Calculated properties

With r2SCAN+U, we obtain for the nickel iridium fluoride NiIr₂F₉ (P321) an ω_p of 0.29 eV, a √⟨v_F²⟩ of 0.48 ×10⁵ m/s, a ρ_0 × λ of 315 ×10⁻¹⁶ Ω m², a lowest Drude plasma frequency of 0.26 eV, a plasma frequency along the direction where it is highest of 0.30 eV and a resistivity scaling figure of merit ρλ for the best axis of 299 ×10⁻¹⁶ Ω m².
With DFT (r2SCAN), we obtain for the terbium palladium germanide TbPdGe (Imm2) an ω_p of 2.91 eV, a √⟨v_F²⟩ of 4.03 ×10⁵ m/s, a ρ_0 × λ of 28.4 ×10⁻¹⁶ Ω m², a lowest Drude plasma frequency of 1.98 eV, a plasma frequency along the direction where it is highest of 3.80 eV and a resistivity scaling figure of merit ρλ for the best axis of 15.5 ×10⁻¹⁶ Ω m².
With DFT (r2SCAN), we obtain for TiTaPd intermetallic (P4/nmm) an ω_p of 4.30 eV, a √⟨v_F²⟩ of 4.03 ×10⁵ m/s, a ρ_0 × λ of 11.8 ×10⁻¹⁶ Ω m², a lowest Drude plasma frequency of 3.76 eV, a plasma frequency along the direction where it is highest of 4.54 eV and a resistivity scaling figure of merit ρλ for the best axis of 10.6 ×10⁻¹⁶ Ω m².
With DFT (r2SCAN), we obtain for Mg₅ZnIn₈ intermetallic (I4̄) an ω_p of 5.44 eV, a √⟨v_F²⟩ of 8.13 ×10⁵ m/s, a ρ_0 × λ of 14.7 ×10⁻¹⁶ Ω m², a lowest Drude plasma frequency of 4.29 eV, a plasma frequency along the direction where it is highest of 5.93 eV and a resistivity scaling figure of merit ρλ for the best axis of 12.6 ×10⁻¹⁶ Ω m².
Calculations on Ca2Mg3Ir2Ga (Cm) with DFT (r2SCAN) yield an ω_p of 3.53 eV, a √⟨v_F²⟩ of 4.46 ×10⁵ m/s, a ρ_0 × λ of 19.5 ×10⁻¹⁶ Ω m², a lowest Drude plasma frequency of 2.76 eV, a plasma frequency along the direction where it is highest of 4.05 eV and a resistivity scaling figure of merit ρλ for the best axis of 14.1 ×10⁻¹⁶ Ω m².
Calculations on SrLa₂YFe intermetallic (P4/mmm) with DFT (r2SCAN) yield an ω_p of 1.99 eV, a √⟨v_F²⟩ of 2.72 ×10⁵ m/s, a ρ_0 × λ of 35.9 ×10⁻¹⁶ Ω m², a lowest Drude plasma frequency of 1.57 eV, a plasma frequency along the direction where it is highest of 2.64 eV and a resistivity scaling figure of merit ρλ for the best axis of 21.0 ×10⁻¹⁶ Ω m².
Calculations on Ca₂ZnIn₃ intermetallic (Pmm2) with DFT (r2SCAN) yield an ω_p of 5.30 eV, a √⟨v_F²⟩ of 8.45 ×10⁵ m/s, a ρ_0 × λ of 15.7 ×10⁻¹⁶ Ω m², a lowest Drude plasma frequency of 3.86 eV, a plasma frequency along the direction where it is highest of 7.28 eV and a resistivity scaling figure of merit ρλ for the best axis of 9.03 ×10⁻¹⁶ Ω m².
With DFT (r2SCAN), we obtain for Sr₃Au₂In intermetallic (P4/mmm) an ω_p of 4.75 eV, a √⟨v_F²⟩ of 6.66 ×10⁵ m/s, a ρ_0 × λ of 16.6 ×10⁻¹⁶ Ω m², a lowest Drude plasma frequency of 3.79 eV, a plasma frequency along the direction where it is highest of 5.17 eV and a resistivity scaling figure of merit ρλ for the best axis of 13.5 ×10⁻¹⁶ Ω m².
Calculations on the platinum indium arsenide Pt₃In₂As (Cmcm) with DFT (r2SCAN) yield an ω_p of 4.90 eV, a √⟨v_F²⟩ of 7.14 ×10⁵ m/s, a ρ_0 × λ of 15.8 ×10⁻¹⁶ Ω m², a lowest Drude plasma frequency of 4.61 eV, a plasma frequency along the direction where it is highest of 5.04 eV and a resistivity scaling figure of merit ρλ for the best axis of 14.7 ×10⁻¹⁶ Ω m².
With r2SCAN+U, we obtain for the sodium manganese oxide NaMn₇O₁₂ (Im3̄) an ω_p of 2.63 eV, a √⟨v_F²⟩ of 3.72 ×10⁵ m/s, a ρ_0 × λ of 27.5 ×10⁻¹⁶ Ω m² and a degree of spin polarization of the current of 100 %.
With DFT (r2SCAN), we obtain for Ti3Nb (Amm2) an ω_p of 3.85 eV, a √⟨v_F²⟩ of 2.99 ×10⁵ m/s, a ρ_0 × λ of 10.5 ×10⁻¹⁶ Ω m², a lowest Drude plasma frequency of 3.02 eV, a plasma frequency along the direction where it is highest of 4.84 eV and a resistivity scaling figure of merit ρλ for the best axis of 6.57 ×10⁻¹⁶ Ω m².
Calculations on CaPtInGa intermetallic (Cmc2₁) with DFT (r2SCAN) yield an ω_p of 5.02 eV, a √⟨v_F²⟩ of 7.03 ×10⁵ m/s, a ρ_0 × λ of 14.5 ×10⁻¹⁶ Ω m², a lowest Drude plasma frequency of 4.10 eV, a plasma frequency along the direction where it is highest of 5.58 eV and a resistivity scaling figure of merit ρλ for the best axis of 12.4 ×10⁻¹⁶ Ω m².
With DFT (r2SCAN), we obtain for Cu₄S₃Te (Pmn2₁) an ω_p of 3.32 eV, a √⟨v_F²⟩ of 3.44 ×10⁵ m/s, a ρ_0 × λ of 16.6 ×10⁻¹⁶ Ω m², a lowest Drude plasma frequency of 3.02 eV, a plasma frequency along the direction where it is highest of 3.84 eV and a resistivity scaling figure of merit ρλ for the best axis of 12.7 ×10⁻¹⁶ Ω m².
With DFT (r2SCAN), we obtain for RhZn3 (I4/mmm) an ω_p of 5.74 eV, a √⟨v_F²⟩ of 7.49 ×10⁵ m/s, a ρ_0 × λ of 11.4 ×10⁻¹⁶ Ω m², a lowest Drude plasma frequency of 5.64 eV, a plasma frequency along the direction where it is highest of 5.93 eV and a resistivity scaling figure of merit ρλ for the best axis of 10.3 ×10⁻¹⁶ Ω m².
Calculations on Zn4Ga7Al (P-3m1) with DFT (r2SCAN) yield an ω_p of 9.28 eV, a √⟨v_F²⟩ of 13.5 ×10⁵ m/s, a ρ_0 × λ of 8.06 ×10⁻¹⁶ Ω m², a lowest Drude plasma frequency of 6.53 eV, a plasma frequency along the direction where it is highest of 10.39 eV and a resistivity scaling figure of merit ρλ for the best axis of 6.58 ×10⁻¹⁶ Ω m².
With DFT (r2SCAN), we obtain for Ni₂RhIr intermetallic (Pmm2) an ω_p of 4.55 eV, a √⟨v_F²⟩ of 2.97 ×10⁵ m/s, a ρ_0 × λ of 7.85 ×10⁻¹⁶ Ω m², a lowest Drude plasma frequency of 3.99 eV, a plasma frequency along the direction where it is highest of 5.10 eV and a resistivity scaling figure of merit ρλ for the best axis of 6.32 ×10⁻¹⁶ Ω m².
Calculations on YNi₃Zn₂ intermetallic (Cmmm) with DFT (r2SCAN) yield an ω_p of 4.32 eV, a √⟨v_F²⟩ of 3.71 ×10⁵ m/s, a ρ_0 × λ of 11.0 ×10⁻¹⁶ Ω m², a lowest Drude plasma frequency of 3.76 eV, a plasma frequency along the direction where it is highest of 5.25 eV and a resistivity scaling figure of merit ρλ for the best axis of 7.76 ×10⁻¹⁶ Ω m².
With DFT (r2SCAN), we obtain for Y₅Sc intermetallic (Cm) an ω_p of 2.62 eV, a √⟨v_F²⟩ of 3.13 ×10⁵ m/s, a ρ_0 × λ of 23.9 ×10⁻¹⁶ Ω m², a lowest Drude plasma frequency of 2.31 eV, a plasma frequency along the direction where it is highest of 2.93 eV and a resistivity scaling figure of merit ρλ for the best axis of 19.9 ×10⁻¹⁶ Ω m².
With DFT (r2SCAN), we obtain for Au₆Zn₈Sn intermetallic (R3̄) an ω_p of 5.14 eV, a √⟨v_F²⟩ of 8.53 ×10⁵ m/s, a ρ_0 × λ of 17.1 ×10⁻¹⁶ Ω m², a lowest Drude plasma frequency of 4.62 eV, a plasma frequency along the direction where it is highest of 5.38 eV and a resistivity scaling figure of merit ρλ for the best axis of 16.2 ×10⁻¹⁶ Ω m².
With DFT (r2SCAN), we obtain for PdPt9Zn2 (P4/mmm) an ω_p of 4.59 eV, a √⟨v_F²⟩ of 3.83 ×10⁵ m/s, a ρ_0 × λ of 9.82 ×10⁻¹⁶ Ω m², a lowest Drude plasma frequency of 4.25 eV, a plasma frequency along the direction where it is highest of 4.75 eV and a resistivity scaling figure of merit ρλ for the best axis of 9.24 ×10⁻¹⁶ Ω m².
With r2SCAN+rVV10, we obtain for the europium tin phosphide EuSnP (P4/nmm) an ω_p of 4.04 eV, a √⟨v_F²⟩ of 5.24 ×10⁵ m/s, a ρ_0 × λ of 22.1 ×10⁻¹⁶ Ω m², a lowest Drude plasma frequency of 2.29 eV, a plasma frequency along the direction where it is highest of 4.67 eV and a resistivity scaling figure of merit ρλ for the best axis of 19.7 ×10⁻¹⁶ Ω m².
With DFT (r2SCAN), we obtain for La4AgIn3 (P4/mmm) an ω_p of 3.23 eV, a √⟨v_F²⟩ of 4.11 ×10⁵ m/s, a ρ_0 × λ of 23.1 ×10⁻¹⁶ Ω m², a lowest Drude plasma frequency of 3.22 eV, a plasma frequency along the direction where it is highest of 3.23 eV and a resistivity scaling figure of merit ρλ for the best axis of 22.3 ×10⁻¹⁶ Ω m².
With DFT (r2SCAN), we obtain for BaV10S16 (P-1) an ω_p of 0.52 eV, a √⟨v_F²⟩ of 1.11 ×10⁵ m/s, a ρ_0 × λ of 216 ×10⁻¹⁶ Ω m², a lowest Drude plasma frequency of 0.24 eV, a plasma frequency along the direction where it is highest of 0.78 eV and a resistivity scaling figure of merit ρλ for the best axis of 104 ×10⁻¹⁶ Ω m².
Calculations on Ba₄Au₃ intermetallic (C2/m) with DFT (r2SCAN) yield an ω_p of 2.33 eV, a √⟨v_F²⟩ of 3.68 ×10⁵ m/s, a ρ_0 × λ of 35.1 ×10⁻¹⁶ Ω m², a lowest Drude plasma frequency of 1.91 eV, a plasma frequency along the direction where it is highest of 2.65 eV and a resistivity scaling figure of merit ρλ for the best axis of 28.3 ×10⁻¹⁶ Ω m².
With DFT (r2SCAN), we obtain for Y2PtAu (Pmc21) an ω_p of 3.43 eV, a √⟨v_F²⟩ of 4.34 ×10⁵ m/s, a ρ_0 × λ of 19.1 ×10⁻¹⁶ Ω m², a lowest Drude plasma frequency of 3.06 eV, a plasma frequency along the direction where it is highest of 3.97 eV and a resistivity scaling figure of merit ρλ for the best axis of 14.0 ×10⁻¹⁶ Ω m².
Calculations on the lanthanum rhodium antimonide La₃Rh₄Sb₄ (Immm) with DFT (r2SCAN) yield an ω_p of 2.33 eV, a √⟨v_F²⟩ of 3.35 ×10⁵ m/s, a ρ_0 × λ of 32.3 ×10⁻¹⁶ Ω m², a lowest Drude plasma frequency of 2.15 eV, a plasma frequency along the direction where it is highest of 2.44 eV and a resistivity scaling figure of merit ρλ for the best axis of 28.4 ×10⁻¹⁶ Ω m².
Calculations on ScTi4N5 (Immm) with DFT (r2SCAN) yield an ω_p of 5.92 eV, a √⟨v_F²⟩ of 5.96 ×10⁵ m/s, a ρ_0 × λ of 8.79 ×10⁻¹⁶ Ω m², a lowest Drude plasma frequency of 4.96 eV, a plasma frequency along the direction where it is highest of 6.95 eV and a resistivity scaling figure of merit ρλ for the best axis of 6.61 ×10⁻¹⁶ Ω m².
With DFT (r2SCAN), we obtain for ScVFe₂ intermetallic (P4/mmm) an ω_p of 4.70 eV, a √⟨v_F²⟩ of 3.93 ×10⁵ m/s, a ρ_0 × λ of 9.87 ×10⁻¹⁶ Ω m², a lowest Drude plasma frequency of 4.25 eV, a plasma frequency along the direction where it is highest of 4.91 eV and a resistivity scaling figure of merit ρλ for the best axis of 8.79 ×10⁻¹⁶ Ω m².
With DFT (r2SCAN), we obtain for NbPd5P (P4/mmm) an ω_p of 2.77 eV, a √⟨v_F²⟩ of 2.53 ×10⁵ m/s, a ρ_0 × λ of 17.8 ×10⁻¹⁶ Ω m², a lowest Drude plasma frequency of 2.14 eV, a plasma frequency along the direction where it is highest of 3.04 eV and a resistivity scaling figure of merit ρλ for the best axis of 14.3 ×10⁻¹⁶ Ω m².
With DFT (r2SCAN), we obtain for SmPd₂Al₃ intermetallic (P6/mmm) an ω_p of 5.48 eV, a √⟨v_F²⟩ of 7.19 ×10⁵ m/s, a ρ_0 × λ of 12.4 ×10⁻¹⁶ Ω m², a lowest Drude plasma frequency of 5.38 eV, a plasma frequency along the direction where it is highest of 5.54 eV and a resistivity scaling figure of merit ρλ for the best axis of 11.6 ×10⁻¹⁶ Ω m².
With DFT (r2SCAN), we obtain for CuGd₂Mg₃Rh₂Y (Amm2) an ω_p of 3.37 eV, a √⟨v_F²⟩ of 3.84 ×10⁵ m/s, a ρ_0 × λ of 18.4 ×10⁻¹⁶ Ω m², a lowest Drude plasma frequency of 2.79 eV, a plasma frequency along the direction where it is highest of 4.08 eV and a resistivity scaling figure of merit ρλ for the best axis of 12.2 ×10⁻¹⁶ Ω m².
With DFT (r2SCAN), we obtain for 4H-BaRhO3 (P63/mmc) an ω_p of 1.40 eV, a √⟨v_F²⟩ of 1.47 ×10⁵ m/s, a ρ_0 × λ of 41.4 ×10⁻¹⁶ Ω m², a lowest Drude plasma frequency of 1.10 eV, a plasma frequency along the direction where it is highest of 1.86 eV and a resistivity scaling figure of merit ρλ for the best axis of 25.8 ×10⁻¹⁶ Ω m².